First-principles data

Formula & Space group & Theory & Energy offset between the first and second valence bands [eV] \\
\hline
Cs2NaHoCl6 & Fm-3m & r2SCAN+rVV10 & 0.00 \\
PtKCsS$_2$ & Imm2 & r2SCAN+rVV10 & 1.08 \\